According to HSE, a Ge dangling bond (backed by two O and one Ge) with P in place of the Ge near the interface of GeO2 on Ge(001) (model 2) (d_int = 1.2 Å (in a-GeO₂, from interface #1)) (remark: one site in one model; a metastable level; the defect moves or rebonds away from this site; its depth differs with its charge; this method missed its lab check) has an E(+2/+1) − EV, with EV of Ge of 0.34 eV. According to HISS, the hydrogen–oxygen-vacancy complex in the vicinity of the Ge(001)–HfO₂ interface (interface 1 (upper Ge(001) against HfO₂) + 0.4 Å into a-HfO₂) (remark: one site in one model; one charge is only metastable; the passivant doesn't stay bonded at the defect; includes a wider rearrangement of the stack; the same calculation in HSE06 missed its lab check) has an E(+2/+1) − EV, with EV of Ge of -0.05 eV, an E(+1/0) − EV, with EV of Ge of 1.88 eV and an E(+1/-1) − EV, with EV of Ge of 1.16 eV.